Simulation summary

Crystal & Symmetry & Functional & Remark & Result \\
\hline
Ba2Cu2STeSe & Cm & DFT-r2SCAN & - & highest phonon frequency at q = 0 for the cell used in the calculation 256.5 cm⁻¹; energy of mixing ΔE$_{mix}$ (reference states: Ba$_2$Cu$_2$SSe$_2$ and Ba$_2$Cu$_2$STe$_2$, both in space group C2/m) 7.974 meV/atom \\
PbGe$_3$Sn$_2$S$_2$Se$_4$ & Amm2 & DFT-PBEsol & - & highest phonon frequency at q = 0 for the cell used in the calculation 248.0 cm⁻¹; hole eff. mass (directional harmonic avg.) 0.114 mₑ \\
Hg2Tl4ClF3 & C222 & PET-MAD-S 1.6 (machine-learned potential) & - & highest phonon frequency at q = 0 for the cell used in the calculation 239.9 cm⁻¹ \\
GaVO$_4$ & C2/m & DFT-HSE06 & - & highest phonon frequency at q = 0 for the cell used in the calculation 1012 cm⁻¹ \\
Li$_3$SO$_4$F & P$\bar{4}$3m & DFT-r2SCAN & - & highest phonon frequency at q = 0 for the cell used in the calculation 1139 cm⁻¹ \\
ZnSiP2 & Cm & DFT-r2SCAN & - & highest phonon frequency at q = 0 for the cell used in the calculation 516.5 cm⁻¹ \\
Si$_4$SnGe$_3$ & P1 & PET-OMAD-S (machine-learned potential) & - & highest phonon frequency at q = 0 for the cell used in the calculation 478.9 cm⁻¹; energy of mixing ΔE$_{mix}$ (reference states: SiGe and SiSn, both in space group C2/c) 14.63 meV/atom \\
BeSe & P4$_2$/mnm & DFT-r2SCAN & - & highest phonon frequency at q = 0 for the cell used in the calculation 566.2 cm⁻¹ \\
HfNiCuAl & Imm2 & MACE-MPA-0 (machine-learned potential) & - & highest phonon frequency at q = 0 for the cell used in the calculation 282.5 cm⁻¹ \\
CdAlInO4 & Imma & r2SCAN+D3(BJ) & - & highest phonon frequency at q = 0 for the cell used in the calculation 679.5 cm⁻¹ \\
BeCu$_2$SnSe$_3$S & P1 & DFT-HSE06 & - & highest phonon frequency at q = 0 for the cell used in the calculation 504.5 cm⁻¹; energy of mixing ΔE$_{mix}$ (reference states: BeCu$_2$SnSe$_4$ and BeCu$_2$SnS$_4$, both in space group I$\bar{4}$) 3.715 meV/atom \\
Sc$_4$Ir & P$\bar{1}$ & PET-OMat-S (machine-learned potential) & - & highest phonon frequency at q = 0 for the cell used in the calculation 253.2 cm⁻¹ \\
HfCl$_2$ & R3m & PET-OMat-S+D3(BJ) (machine-learned potential) & - & highest phonon frequency at q = 0 for the cell used in the calculation 297.4 cm⁻¹ \\
PtMg$_2$ & Fm$\bar{3}$m & DFT (LDA) & - & highest phonon frequency at q = 0 for the cell used in the calculation 315.4 cm⁻¹ \\
KLu$_2$F$_7$ & Cmmm & DFT-PBEsol & - & highest phonon frequency at q = 0 for the cell used in the calculation 522.2 cm⁻¹ \\
CuMg3Zn2 & Amm2 & SevenNet-0 (machine-learned potential) & - & highest phonon frequency at q = 0 for the cell used in the calculation 265.9 cm⁻¹ \\
YIn$_3$N$_4$ & P$\bar{4}$3m & DFT-PBEsol & - & highest phonon frequency at q = 0 for the cell used in the calculation 590.7 cm⁻¹ \\
cubic GeTe & Fm-3m & DFT (LDA) & - & highest phonon frequency at q = 0 for the cell used in the calculation 95.78 cm⁻¹ \\
Ga3N2Sb & Cm & SevenNet-0 (machine-learned potential) & doubtful: it relaxed to a cell whose proportions differ from the given one's by over 8% & highest phonon frequency at q = 0 for the cell used in the calculation 479.6 cm⁻¹ \\
CsRbBr$_4$ & C2/m & DFT-HSE06 & - & highest phonon frequency at q = 0 for the cell used in the calculation 230.1 cm⁻¹; energy of mixing ΔE$_{mix}$ (reference states: CsBr$_2$ and RbBr$_2$, both in space group C2/m) 2.020 meV/atom \\
AsPTe$_3$ & Cm & r2SCAN+D3(BJ) & - & highest phonon frequency at q = 0 for the cell used in the calculation 291.8 cm⁻¹; energy of mixing ΔE$_{mix}$ (reference states: As$_2$Te$_3$ and P$_2$Te$_3$, both in space group C2/m) 5.817 meV/atom \\
B2 RuSi & - & DFT-r2SCAN & - & highest phonon frequency at q = 0 for the cell used in the calculation 320.9 cm⁻¹; Hill-averaged Poisson ratio 0.317; longitudinal wave velocity of the polycrystalline aggregate 7.087 km s⁻¹; transverse wave speed c$_T$ in a polycrystalline solid 3.669 km s⁻¹; θ$_D$ from the mean sound velocity 528.3 K \\
CrNbHfN3 & Imm2 & PET-OMat-S (machine-learned potential) & - & highest phonon frequency at q = 0 for the cell used in the calculation 613.3 cm⁻¹ \\
Ba$_2$CdC$_3$N$_6$ & C2/m & DFT-PBEsol & - & highest phonon frequency at q = 0 for the cell used in the calculation 2030 cm⁻¹ \\
ZnInAlSe$_2$S$_2$ & C2 & DFT-HSE06 & - & highest phonon frequency at q = 0 for the cell used in the calculation 441.5 cm⁻¹; energy of mixing ΔE$_{mix}$ (reference states: ZnInAlS$_4$ and ZnInAlSe$_4$, both in space group I$\bar{4}$) 4.088 meV/atom \\
Bi$_3$SbTe$_6$ & Pm & MACE-MPA-0+D3(BJ) (machine-learned potential) & - & highest phonon frequency at q = 0 for the cell used in the calculation 163.6 cm⁻¹; energy of mixing ΔE$_{mix}$ (reference states: Sb$_2$Te$_3$ and Bi$_2$Te$_3$, both in space group R$\bar{3}$m) 1.401 meV/atom \\
L12 NbCo3 & Pm-3m & PET-OMat-S (machine-learned potential) & - & highest phonon frequency at q = 0 for the cell used in the calculation 259.4 cm⁻¹ \\
CsKAgSb & Ama2 & Hartree-Fock & - & highest phonon frequency at q = 0 for the cell used in the calculation 161.1 cm⁻¹; energy of mixing ΔE$_{mix}$ (reference states: K$_2$AgSb and Cs$_2$AgSb, both in space group Cmcm) 24.13 meV/atom \\
ilmenite-type NaNbO$_3$ & - & r2SCAN+D3(BJ)-ATM & - & highest phonon frequency at q = 0 for the cell used in the calculation 798.0 cm⁻¹ \\
Bi$_2$AlGaO$_6$ & Cm & SevenNet-0 (machine-learned potential) & - & highest phonon frequency at q = 0 for the cell used in the calculation 703.6 cm⁻¹ \\
SiGeC3 & Cm & DFT-HSE06 & - & highest phonon frequency at q = 0 for the cell used in the calculation 983.2 cm⁻¹ \\
KLi$_2$Bi & Pmmn & DFT-HSE06 & - & highest phonon frequency at q = 0 for the cell used in the calculation 380.2 cm⁻¹ \\